Task: estimate the GW (G0W0 from LDA) result for MgHgI4 (space group P-4m2) (+1.5% biaxial strain in the (001) plane, other dimensions held).
Answer: theoretical smallest direct gap 2.904 eV

Task: estimate the WC result for fresnoite (Ba2TiSi2O8).
Answer: theoretical smallest direct gap 3.890 eV

Q: What does vdW-DF2 give for PbCd4Se5 (space group Imm2)?
A: The theoretical smallest direct gap is 1.618 eV.

Q: What does HSE06@PBE give for rhombohedral Ag1 Br1 Cl1 Na1 (space group R3m) (+1% biaxial strain in the (0001) plane)?
A: The theoretical smallest direct gap is 3.630 eV.

Q: What does HSE06@PBE give for orthorhombic K1 La1 O6 Zr2 (space group Amm2)?
A: The theoretical smallest direct gap is 5.604 eV.

Q: What does DFT-PBE give for monoclinic Ge2 N8 Si3 Sn1 (space group C2) (-0.8% biaxial strain in the (001) plane)?
A: The theoretical smallest direct gap is 2.244 eV.

Task: estimate the HSE06@PBE result for Li3GeC2 (space group Imm2).
Answer: theoretical smallest direct gap 1.866 eV

Q: What does HSE06@PBE give for tetragonal Ge1 H2 O4 Sr1 (space group I-42d)?
A: The theoretical smallest direct gap is 6.211 eV.